Formula  System  Theory  Remark  Binding energy (positive if bound) relative to 3 separate atoms of interstitial H 8.3 Å into the Si0.75Ge0.25 (Fermi level at the VBM of Si0.75Ge0.25) [eV]
Si vacancy with added 3 H near the interface of pseudomorphic Si0.75Ge0.25 on Si(001)  in the Si$_{0.75}$Ge$_{0.25}$, 3.4 Å away from interface 1  r2SCAN meta-GGA  one site in one model; a nearby site is lower; a lower state of another sort isn't counted; not checked against measurements  5.74